r²SCAN+D4 predicts that PtSeS [P3m1] has a crystal density of 8.43 g/cm3 and an E_hull (compound itself excluded from the hull) of 11 meV/atom.
r²SCAN predicts that La₃Ga₈ [Immm, No. 71] has a crystal density of 6.65 g/cm3, an E_hull (compound itself excluded from the hull) of -9 meV/atom, a cohesive energy of 3.86 eV per atom and a DOS(EF) of 0.27 per eV per atom.
r²SCAN+rVV10 gives In₃₂AsP₃₁ [P4̄3m, No. 215] a crystal density of 4.78 g/cm3, an E_hull (compound itself excluded from the hull) of 0 meV/atom and a cohesive energy of 3.44 eV per atom.
r²SCAN predicts that ZrTi₃N₄ [R3̄m, No. 166] has a crystal density of 5.97 g/cm3, an E_hull (compound itself excluded from the hull) of 47 meV/atom, a cohesive energy of 6.75 eV per atom and a DOS(EF) of 0.40 per eV per atom.
r²SCAN+rVV10 gives CuPdS₂ [Pmna, No. 53] a crystal density of 5.37 g/cm3, an E_hull (compound itself excluded from the hull) of 48 meV/atom, a cohesive energy of 4.00 eV per atom and a DOS(EF) of 0.28 per eV per atom.
r²SCAN+rVV10 gives SbAs₃Te₆ [P2₁/m, No. 11] a crystal density of 5.90 g/cm3, an E_hull (compound itself excluded from the hull) of 31 meV/atom and a cohesive energy of 2.71 eV per atom.
r²SCAN gives DyRhCu [Imma, No. 74] a crystal density of 10.87 g/cm3, an E_hull (compound itself excluded from the hull) of 25 meV/atom and a DOS(EF) of 0.37 per eV per atom.
r²SCAN+rVV10 gives VS₃ [P2₁/m, No. 11] a crystal density of 3.43 g/cm3, an E_hull (compound itself excluded from the hull) of 23 meV/atom and a cohesive energy of 4.33 eV per atom.
r²SCAN gives Ag₂ZrTe₃ [C2/m, No. 12] a crystal density of 6.66 g/cm3, an E_hull (compound itself excluded from the hull) of 0 meV/atom and a cohesive energy of 3.62 eV per atom.
PBEsol gives τ-boride Hf₂Ni₂₁B₆ a crystal density of 9.62 g/cm3 and a DOS(EF) of 0.71 per eV per atom.
r²SCAN predicts that Sc₃RhO₆ [Ia3̄, No. 206] has a crystal density of 4.77 g/cm3, an E_hull (compound itself excluded from the hull) of 24 meV/atom and a cohesive energy of 6.55 eV per atom.
r²SCAN+rVV10 predicts that La2MoO6 [I41/acd] has a crystal density of 5.85 g/cm3, an E_hull (compound itself excluded from the hull) of -51 meV/atom and a cohesive energy of 6.73 eV per atom.
r²SCAN predicts that Ta₃Nb₂B₆ [Cmmm, No. 65] has a crystal density of 11.19 g/cm3, an E_hull (compound itself excluded from the hull) of 11 meV/atom, a cohesive energy of 7.56 eV per atom and a DOS(EF) of 0.24 per eV per atom.
r²SCAN predicts that palladium monotelluride (PdTe) [P4₂/m, No. 84] has a crystal density of 7.94 g/cm3, an E_hull (compound itself excluded from the hull) of 53 meV/atom, a cohesive energy of 3.51 eV per atom and a DOS(EF) of 0.13 per eV per atom. In the lab, PdTe (P63/mmc) shows a cohesive energy of 626 kJ/mol (heats of formation). In the lab, PdTe (kotulskite, nickeline type, P63/mmc) shows a density of 9.18 g/cm³.
r²SCAN predicts that YFeSi3 [I4mm] has a crystal density of 4.86 g/cm3, an E_hull (compound itself excluded from the hull) of 51 meV/atom, a cohesive energy of 5.04 eV per atom and a DOS(EF) of 0.38 per eV per atom.
r²SCAN+U gives Na2NpO4 [Pbca] a crystal density of 5.82 g/cm3 and an E_hull (compound itself excluded from the hull) of 14 meV/atom.
r²SCAN gives Ge(TeO₃)₂ [P2₁/c, No. 14] a crystal density of 5.10 g/cm3, an E_hull (compound itself excluded from the hull) of -13 meV/atom and a cohesive energy of 4.14 eV per atom.
r²SCAN gives Cd₅Te₄Se [P3m1, No. 156] a crystal density of 5.63 g/cm3, an E_hull (compound itself excluded from the hull) of 14 meV/atom and a cohesive energy of 2.29 eV per atom.
r²SCAN gives AuSn11O24 [P2/m] a crystal density of 7.19 g/cm3, an E_hull (compound itself excluded from the hull) of 41 meV/atom and a cohesive energy of 4.67 eV per atom.
r²SCAN+U predicts that manganostibite (Mn₇SbO₈(AsO₄)) has a crystal density of 5.01 g/cm3 and an E_hull (compound itself excluded from the hull) of -14 meV/atom. In experiments on it, the density is 5.14 g/cm³ (manganostibite, single crystal, X-ray density for ideal formula, X-ray diffraction).
r²SCAN gives Pd₆Cu₇ [P6₃/mmc, No. 194] a crystal density of 10.56 g/cm3, an E_hull (compound itself excluded from the hull) of 28 meV/atom, a cohesive energy of 4.08 eV per atom and a DOS(EF) of 0.34 per eV per atom.
r²SCAN+rVV10 gives K₂SnBi [Pbcm, No. 57] a crystal density of 4.63 g/cm3, an E_hull (compound itself excluded from the hull) of -26 meV/atom, a cohesive energy of 2.42 eV per atom and a DOS(EF) of 0.17 per eV per atom.
r²SCAN gives Lu₃Ag₄Sn₄ [Immm, No. 71] a crystal density of 9.61 g/cm3, an E_hull (compound itself excluded from the hull) of 46 meV/atom, a cohesive energy of 3.81 eV per atom and a DOS(EF) of 0.23 per eV per atom.
r²SCAN predicts that lanthanum ditelluride (LaTe₂) [C2/m, No. 12] has a crystal density of 5.74 g/cm3, an E_hull (compound itself excluded from the hull) of 85 meV/atom and a cohesive energy of 4.36 eV per atom. When LaTe2 (Fe2As structure, P4/nmm) is measured, the density is 6.82 g/cm³.
r²SCAN+rVV10 gives LuCo₃NiB [Cmmm, No. 65] a crystal density of 9.79 g/cm3, an E_hull (compound itself excluded from the hull) of 39 meV/atom, a cohesive energy of 5.44 eV per atom and a DOS(EF) of 0.49 per eV per atom.
r²SCAN gives NbSiO4 [Amm2] a crystal density of 4.43 g/cm3, an E_hull (compound itself excluded from the hull) of 96 meV/atom and a cohesive energy of 6.56 eV per atom.
r²SCAN+rVV10 predicts that TlTaWO₆ [Ima2, No. 46] has a crystal density of 7.92 g/cm3, an E_hull (compound itself excluded from the hull) of -16 meV/atom and a cohesive energy of 6.49 eV per atom.
r²SCAN+rVV10 predicts that Cu₁₆Hg₇IrSi₈Te₂₄S₈ [Cm, No. 8] has a crystal density of 6.40 g/cm3, an E_hull (compound itself excluded from the hull) of 88 meV/atom, a cohesive energy of 3.33 eV per atom and a DOS(EF) of 0.00 per eV per atom.
r²SCAN+rVV10 predicts that Th₄Ge₃N₂ [C2/m, No. 12] has a crystal density of 9.13 g/cm3, an E_hull (compound itself excluded from the hull) of 42 meV/atom, a cohesive energy of 6.50 eV per atom and a DOS(EF) of 0.13 per eV per atom.
r²SCAN predicts that LaNi₂GeSb [P4/nmm, No. 129] has a crystal density of 8.06 g/cm3, an E_hull (compound itself excluded from the hull) of 8 meV/atom, a cohesive energy of 4.69 eV per atom and a DOS(EF) of 0.45 per eV per atom.
r²SCAN gives Sc₃ZrN₃ [I4̄3m, No. 217] a crystal density of 4.77 g/cm3, an E_hull (compound itself excluded from the hull) of 50 meV/atom, a cohesive energy of 6.41 eV per atom and a DOS(EF) of 0.35 per eV per atom.
r²SCAN+rVV10 gives AgInSeS [I212121] a crystal density of 5.37 g/cm3, an E_hull (compound itself excluded from the hull) of 5 meV/atom and a cohesive energy of 3.41 eV per atom.